Computed values

SevenNet-0 (machine-learned potential) gives tetragonal PuSi3 (P4/mmm, No. 123) a volume of 16.1 Å³ per atom.

PBEsol predicts that ZrMnGaC (P-6m2) (on the lattice of TiMnGaC) has an electronic DOS in a window of about ±0.2 eV centered on the Fermi energy of 0.590 states/eV per atom, a spin polarization ratio near the Fermi energy of -20.66 %, a largest on-site spin moment of 1.043 Bohr magnetons, an E_MAE (easy axis > 0) of -0.045 meV/atom, a uniaxial magnetocrystalline anisotropy constant Ku (positive for easy axis) of -0.603 MJ/m³ and an atomic orbital magnetic moment (most magnetic element) of 0.000 Bohr magnetons.

PET-OMAD-S (machine-learned potential) predicts that delta-TaN (Fm-3m) has a B0 of 374 GPa. As measured, TaN (phase not stated) has a bulk modulus of 288 GPa.

LDA gives GaCo2Zr Heusler alloy ((001) in-plane biaxial strain of -2%) a calculated Eg of 0.00 eV.

r²SCAN predicts that rhombohedral LaLiTe2 (R-3m, No. 166) has a lowest zone-center optical phonon frequency (negative if imaginary) of 87.18 1/cm.

PBEsol gives cubic Sn4Ni4Ru3FeMn4 (P-43m, No. 215) a magnetization M of 1.14 μB/atom.

rigid-ion Morse (force field) gives orthorhombic Ge2SnSiO8 (Pmmm, No. 47) (+1% [001] uniaxial strain) a strain energy Es of 1.412 meV/atom and an applied uniaxial stress (σ > 0 for tension) of 4.588 GPa.

r²SCAN predicts that orthorhombic LaGaSbBi (C2221, No. 20) has a lattice parameter a of 4.454 Å, a lattice parameter b of 23.37 Å, a c of 4.466 Å, a mass density of 7.707 g cm⁻³ and a mean nearest-neighbour (NN) spacing of 2.969 Å.